{"formula": "Cd3SSeTe", "sg": "Imm2", "xc": "optB88-vdW", "harmonic average of the effective mass of holes over crystal directions [m₀]": 0.160}
{"formula": "GeSi2O6", "sg": "C2, #5", "case": "+2% uniaxial deformation along [001]", "xc": "PBEsol", "remark": "doubtful", "harmonic average of the effective mass of holes over crystal directions [m₀]": 3.785}
{"formula": "T2-phase sodium niobate", "case": "+2% biaxial strain parallel to (110), zero out-of-plane strain", "xc": "PBE", "remark": "doubtful", "harmonic average of the effective mass of holes over crystal directions [m₀]": 1.722, "ΔE vs. the undeformed cell [meV/atom]": 11.47}
{"formula": "Mg3CdZn2S6", "sg": "P3m1, #156", "xc": "revPBE", "harmonic average of the effective mass of holes over crystal directions [m₀]": 0.663}
{"formula": "YAlN2", "sg": "P4/mmm, #123", "xc": "PBE", "harmonic average of the effective mass of holes over crystal directions [m₀]": 0.178, "GH [GPa]": 130.7, "aggregate Young's modulus Y (VRH) [GPa]": 313.1, "c11 [GPa]": 353.7, "c12 [GPa]": 60.66}
{"formula": "orthorhombic SiSe2", "sg": "Ibam", "case": "+1.5% biaxial strain in the (100) plane", "xc": "r²SCAN+D3(BJ)", "harmonic average of the effective mass of holes over crystal directions [m₀]": 1.304, "ΔE vs. the undeformed cell [meV/atom]": 2.204, "average in-plane stress (tensile positive) [GPa]": 0.862}
{"formula": "LaBiSc2O6", "sg": "P-3m1, #164", "xc": "vdW-DF2", "harmonic average of the effective mass of holes over crystal directions [m₀]": 1.616}
{"formula": "fluorite cadmium fluoride", "case": "-4.5% uniaxial deformation along [110]", "xc": "PBEsol+SOC", "remark": "doubtful", "harmonic average of the effective mass of holes over crystal directions [m₀]": 2.044}
{"formula": "SnGeSi2O8", "sg": "Pm, #6", "xc": "LDA", "harmonic average of the effective mass of holes over crystal directions [m₀]": 1.382}
{"formula": "Ge2ZrTiO6", "sg": "P4/mmm", "xc": "r2SCAN", "remark": "doubtful", "harmonic average of the effective mass of holes over crystal directions [m₀]": 1.586}
{"formula": "Ba2ZrTiO6", "sg": "P4/mmm, #123", "case": "+1.2% shear, axes [100] and [001]", "xc": "optB88-vdW", "harmonic average of the effective mass of holes over crystal directions [m₀]": 1.310}
{"formula": "KBiHf2O6", "sg": "Amm2, #38", "xc": "PBE", "harmonic average of the effective mass of holes over crystal directions [m₀]": 1.774}
{"formula": "α-lead(II) oxide", "xc": "PBEsol+D3(BJ)", "remark": "doubtful", "harmonic average of the effective mass of holes over crystal directions [m₀]": 2.523}
{"formula": "Y2In5N7", "sg": "R-3m, #166", "xc": "WC", "remark": "doubtful", "harmonic average of the effective mass of holes over crystal directions [m₀]": 0.424}
{"formula": "ordered Sn0.75Ge0.25O2", "sg": "Cmmm, #65", "xc": "PBE", "harmonic average of the effective mass of holes over crystal directions [m₀]": 1.553}
{"formula": "Ba2SnZrO6", "sg": "P4/mmm, #123", "xc": "vdW-DF", "remark": "doubtful", "harmonic average of the effective mass of holes over crystal directions [m₀]": 1.196}